{"formula": "amorphous In-Zn oxide (In:Zn = 1:5)", "case": "O atom (neighbours Zn at 1.91 Å (which has 3 O), Zn at 2.07 Å (4 O), Zn at 2.14 Å (4 O), In at 2.14 Å (5 O); 2.35 Å from the defect) at an O vacancy (charge +2; the missing O was bonded to 1 In and 3 Zn; nearest metals Zn at 1.7 Å, Zn at 1.9 Å, Zn at 2.5 Å, In at 2.7 Å and Zn at 3.3 Å)", "xc": "r2SCAN with a full core hole", "remark": "such values missed their lab check; a learned potential made the glass; includes a lasting rearrangement of the glass", "E_onset(with defect) − E_onset(without defect) for the same atom's O K-edge absorption [eV]": 0.18, "ΔE_centroid (O K-edge XAS, relative to the same atom without the defect) [eV]": -0.23}